Simulation summary

gas-phase reaction WOF2 → WF2 + O | a collision-limit estimate on r2SCAN-D4//PBE0-D3(BJ) with Lindemann falloff (remark: not checked against measurements; the program warned about an electronic state; spin-orbit coupling is treated only roughly; a ground state's spin is unsure) | log10 of an upper bound on the rate constant in s⁻¹ (300 °C, in 100 Pa of N2) -56.3
gas-phase reaction Al(N(CH3)2)2(MeCp) → Al(N(CH3)2)(MeCp) + N(CH3)2 | a collision-limit estimate on r2SCAN-D4//PBE0-D3(BJ) with Lindemann falloff (remark: not checked against measurements) | log10 of an upper bound on the rate constant in s⁻¹ (300 °C, in 100 Pa of N2) -9.0
gas-phase reaction WOCl3 → WCl3 + O | a collision-limit estimate on CCSD(T)//PBE0-D3(BJ) with Lindemann falloff (remark: not checked against measurements) | log10 of an upper bound on the rate constant in s⁻¹ (300 °C, in 100 Pa of N2) -44.8
the gas-phase reaction Al(N(CH3)2)2(Me-amd) → Al(N(CH3)2)(Me-amd) + N(CH3)2, Me-amd: N,N'-dimethylacetamidinate | a collision-limit estimate on ωB97M(2)//PBE0-D3(BJ) with Lindemann falloff (remark: not checked against measurements) | log10 of an upper bound on the rate constant in s⁻¹ (300 °C, in 100 Pa of N2) -15.8
the gas-phase reaction AlH2(iPr-amd) → AlH2(CH3CH(CH3)NC(CH3)NCHCH3) + CH3, iPr-amd: N,N'-diisopropylacetamidinate | a collision-limit estimate on r2SCAN-D4//PBE0-D3(BJ) with Lindemann falloff (remark: not checked against measurements; a structure keeps a stray imaginary mode) | log10 of an upper bound on the rate constant in s⁻¹ (300 °C, in 100 Pa of N2) -6.1
gas-phase reaction IrO3 → IrO2 + O | a collision-limit estimate on r2SCAN-D4//PBE0-D3(BJ) with Lindemann falloff (remark: not checked against measurements) | log10 of an upper bound on the rate constant in s⁻¹ (300 °C, in 100 Pa of N2) -30.0
the gas-phase reaction Al(CH3CH(CH2)CH3)2I → Al(CH3CH(CH2)CH3)(CH3CHCH2)I + CH3 | a collision-limit estimate on PBE0-D3(BJ) with Lindemann falloff (remark: not checked against measurements) | log10 of an upper bound on the rate constant in s⁻¹ (300 °C, in 100 Pa of N2) -8.9
the gas-phase reaction vtms → Si(CH3)2(CHCH2) + CH3, vtms: vinyltrimethylsilane, SiC5H12 | a collision-limit estimate on PBE0-D3(BJ) with Lindemann falloff (remark: not checked against measurements) | log10 of an upper bound on the rate constant in s⁻¹ (300 °C, in 100 Pa of N2) -14.1
gas-phase reaction Al(CH3O)Cl2 → Al(HCHO)Cl2 + H | a collision-limit estimate on r2SCAN-D4//PBE0-D3(BJ) with Lindemann falloff (remark: not checked against measurements) | log10 of an upper bound on the rate constant in s⁻¹ (300 °C, in 100 Pa of N2) -17.0
the gas-phase reaction WO2Cl2 → WOCl2 + O | a collision-limit estimate on ωB97M-V//PBE0-D3(BJ) with Lindemann falloff (remark: not checked against measurements; unsure, as CCSD(T) disagrees; a ground state's spin is unsure) | log10 of an upper bound on the rate constant in s⁻¹ (300 °C, in 100 Pa of N2) -41.9
gas-phase reaction Co(acac)3 → Co(acac)2 + acac, acac: acetylacetonate | a collision-limit estimate on PBE0-D3(BJ) with Lindemann falloff (remark: not checked against measurements; the products need a change of spin) | log10 of an upper bound on the rate constant in s⁻¹ (300 °C, in 100 Pa of N2) 6.8
gas-phase reaction H2O → OH + H | a collision-limit estimate on r2SCAN-D4//PBE0-D3(BJ) with Lindemann falloff (remark: not checked against measurements) | log10 of an upper bound on the rate constant in s⁻¹ (300 °C, in 100 Pa of N2) -34.9
gas-phase reaction cymene → cyclo[C(C(CH3)2)CHCHC(CH3)CHCH] + H, cymene: p-cymene | a collision-limit estimate on ωB97M-V//PBE0-D3(BJ) with Lindemann falloff (remark: not checked against measurements) | log10 of an upper bound on the rate constant in s⁻¹ (300 °C, in 100 Pa of N2) -16.0
the gas-phase reaction cyclo[C(C(CH2)(CH3))CHCHC(CH3)CHCH] → cyclo[C(C(CH2)(CH3))CHCHC(CH2)CHCH] + H | a collision-limit estimate on ωB97M-V//PBE0-D3(BJ) with Lindemann falloff (remark: not checked against measurements) | log10 of an upper bound on the rate constant in s⁻¹ (300 °C, in 100 Pa of N2) -17.9
the gas-phase reaction PhEt → cyclo[C(CHCH3)CHCHCHCHCH] + H, PhEt: ethylbenzene | a collision-limit estimate on ωB97M(2)//PBE0-D3(BJ) with Lindemann falloff (remark: not checked against measurements) | log10 of an upper bound on the rate constant in s⁻¹ (300 °C, in 100 Pa of N2) -16.7
the gas-phase reaction Rh(EtCp)(CO)2 → Rh(EtCp)(CO) + CO | a collision-limit estimate on ωB97M(2)//PBE0-D3(BJ) with Lindemann falloff (remark: not checked against measurements; a ground state's spin is unsure) | log10 of an upper bound on the rate constant in s⁻¹ (300 °C, in 100 Pa of N2) -2.9